Computed values

InGaZnO4 in a low-density amorphous state at 4.75 g/cm³, In atom (bonded to 5 O; 2.63 Å from the defect) at an O vacancy (charge +2; the missing O was bonded to 1 In, 1 Ga and 2 Zn; nearest metals Zn at 1.9 Å, Ga at 2.2 Å, In at 2.6 Å, Zn at 2.7 Å and Zn at 3.0 Å) by LAK on r²SCAN geometries (remark: such values missed their lab check, which had only other elements; a learned potential made the glass; includes a lasting rearrangement of the glass) -> ¹¹⁵In quadrupole coupling C_Q (eQV_zz/h) 234 MHz
amorphous In-Ga-O with In:Ga = 1:1, In atom (neighbours O at 2.09, 2.14, 2.19, 2.26, 2.34 and 2.52 Å; nearest metal In at 3.13 Å; 2.22 Å from the defect) at an O vacancy (charge +2; the missing O was bonded to 4 In; nearest metals In at 2.1 Å, In at 2.2 Å, In at 2.2 Å, In at 2.2 Å and Ga at 3.4 Å) by r2SCAN meta-GGA (remark: such values missed their lab check, which had only other elements; a learned potential made the glass) -> ¹¹⁵In quadrupole coupling C_Q (eQV_zz/h) 231 MHz, EFG asymmetry parameter η 0.72
amorphous In-Ga-Zn-O (In:Ga:Zn = 3:2:1), In atom (bonded to 5 O and 1 H; to 6 O without the defect; 2.23 Å from the defect) at interstitial H (charge -1; as H on metal; nearest metals In at 1.8 Å, In at 2.2 Å, Ga at 3.0 Å, Zn at 3.6 Å and In at 3.7 Å) by LAK on r²SCAN geometries (remark: such values missed their lab check, which had only other elements; a learned potential made the glass; usually not the lowest form at this charge; includes a lasting rearrangement of the glass) -> ¹¹⁵In quadrupole coupling C_Q (eQV_zz/h) -231 MHz
amorphous In-Zn oxide (In:Zn = 5:1), In atom (bonded to 6 O; 3.77 Å from the defect) at an O vacancy (charge 0; the missing O was bonded to 3 In; nearest metals In at 1.8 Å, In at 1.9 Å, In at 2.4 Å, Zn at 3.0 Å and In at 3.8 Å) by HSE06 on r²SCAN geometries (remark: such values missed their lab check, which had only other elements; a learned potential made the glass; the sign means little, as η is near 1) -> ¹¹⁵In quadrupole coupling C_Q (eQV_zz/h) 128 MHz
amorphous In-Zn-O with In:Zn = 2:1, In atom (bonded to 6 O at 2.07 to 2.35 Å), no defects, quench #6 by r2SCAN meta-GGA (remark: such values missed their lab check, which had only other elements; a learned potential made the glass) -> ¹¹⁵In quadrupole coupling C_Q (eQV_zz/h) -190 MHz, EFG asymmetry parameter η 0.55
amorphous In-Zn oxide (In:Zn = 1:2), In atom (bonded to 6 O; 3.78 Å from the defect) at interstitial H (charge -1; as a hydroxyl; nearest metals In at 2.4 Å, Zn at 2.5 Å, Zn at 2.5 Å, In at 2.6 Å and Zn at 3.4 Å) by r2SCAN meta-GGA (remark: such values missed their lab check, which had only other elements; a learned potential made the glass; it may ionize in a larger cell; metals trap two of the electrons, and in HSE06 such forms are almost never as stable as charge +1) -> ¹¹⁵In quadrupole coupling C_Q (eQV_zz/h) 166 MHz, EFG asymmetry parameter η 0.51
amorphous In-Ga-Zn-O (In:Ga:Zn = 2:1:3), In atom (bonded to 6 O at 2.08 to 2.41 Å), no defects, quench #5 by r2SCAN meta-GGA (remark: such values missed their lab check, which had only other elements; a learned potential made the glass) -> ¹¹⁵In quadrupole coupling C_Q (eQV_zz/h) 182 MHz, EFG asymmetry parameter η 0.54
amorphous In-Ga-Zn-O (In:Ga:Zn = 2:1:1), In atom (bonded to 5 O at 2.10 to 2.18 Å), no defects, quench #8 by HSE06 on r²SCAN geometries (remark: such values missed their lab check, which had only other elements; a learned potential made the glass) -> ¹¹⁵In quadrupole coupling C_Q (eQV_zz/h) 234 MHz
amorphous In-Ga-O with In:Ga = 1:2, In atom (bonded to 5 O; 3.62 Å from the defect) at an O vacancy holding one H (charge +1; as H on metal; the missing O was bonded to 3 In and 1 Ga; nearest metals Ga at 1.9 Å, In at 2.1 Å, In at 2.3 Å, In at 2.7 Å and In at 3.6 Å) by LAK on r²SCAN geometries (remark: such values missed their lab check, which had only other elements; a learned potential made the glass) -> ¹¹⁵In quadrupole coupling C_Q (eQV_zz/h) 192 MHz
amorphous In-Ga-Zn-O (In:Ga:Zn = 1:4:1), In atom (bonded to 6 O; 3.93 Å from the defect) at an O vacancy holding one H (charge -1; as H on metal; the missing O was bonded to 2 Ga; nearest metals Ga at 1.9 Å, Ga at 2.3 Å, Zn at 2.6 Å, Ga at 2.9 Å and Zn at 3.0 Å) by LAK on r²SCAN geometries (remark: such values missed their lab check, which had only other elements; a learned potential made the glass; metals trap two of the electrons, and in HSE06 such forms are almost never as stable as charge +1) -> ¹¹⁵In quadrupole coupling C_Q (eQV_zz/h) 96 MHz
amorphous In-Ga-O with In:Ga = 3:1, In atom (bonded to 5 O and 1 H; to 6 O without the defect; 2.17 Å from the defect) at an O vacancy holding two H (charge +2; as one H on metal and a hydroxyl; the missing O was bonded to 3 In and 1 Ga; nearest metals Ga at 2.0 Å, In at 2.1 Å, In at 2.2 Å, In at 2.4 Å and In at 3.6 Å) by r2SCAN meta-GGA (remark: such values missed their lab check, which had only other elements; a learned potential made the glass) -> ¹¹⁵In quadrupole coupling C_Q (eQV_zz/h) 215 MHz, EFG asymmetry parameter η 0.51
amorphous In-Ga-Zn oxide (In:Ga:Zn = 5:1:6), In atom (bonded to 6 O at 2.11 to 2.30 Å), defect-free, quenched sample 6 by HSE06 on r²SCAN geometries (remark: such values missed their lab check, which had only other elements; a learned potential made the glass) -> ¹¹⁵In quadrupole coupling C_Q (eQV_zz/h) -210 MHz
amorphous In-Zn-O with In:Zn = 1:1, In atom (bonded to 6 O; 3.43 Å from the defect) at interstitial H (charge +1; as a hydroxyl; nearest metals In at 2.6 Å, Zn at 2.6 Å, In at 2.6 Å, In at 2.7 Å and In at 3.2 Å) by HSE06 on r²SCAN geometries (remark: such values missed their lab check, which had only other elements; a learned potential made the glass) -> ¹¹⁵In quadrupole coupling C_Q (eQV_zz/h) 147 MHz
amorphous In2O3, In atom (bonded to 6 O; 2.56 Å from the defect) at interstitial H (charge +1; as a hydroxyl; nearest metals In at 2.6 Å, In at 2.7 Å, In at 2.8 Å, In at 2.9 Å and In at 2.9 Å) by r2SCAN meta-GGA (remark: such values missed their lab check, which had only other elements; a learned potential made the glass; the sign means little, as η is near 1) -> ¹¹⁵In quadrupole coupling C_Q (eQV_zz/h) 144 MHz, EFG asymmetry parameter η 0.98
amorphous In-Ga-O with In:Ga = 2:1, In atom (bonded to 5 O; to 6 O without the defect; 1.98 Å from the defect) at an O vacancy with one H 4.3 Å away (charge -1; as H on metal; the missing O was bonded to 2 In and 1 Ga; the metals nearest to the vacant site are In at 1.8 Å, In at 2.0 Å, In at 2.2 Å, In at 2.3 Å and In at 3.8 Å) by HSE06 on r²SCAN geometries (remark: such values missed their lab check, which had only other elements; a learned potential made the glass; it may ionize in a larger cell; metals trap two of the electrons, and in HSE06 such forms are almost never as stable as charge +1) -> ¹¹⁵In quadrupole coupling C_Q (eQV_zz/h) -162 MHz
amorphous In-Ga-O with In:Ga = 1:5, In atom (bonded to 6 O at 2.12 to 2.40 Å), no defects, quench #7 by r2SCAN meta-GGA (remark: such values missed their lab check, which had only other elements; a learned potential made the glass) -> ¹¹⁵In quadrupole coupling C_Q (eQV_zz/h) 127 MHz, EFG asymmetry parameter η 0.81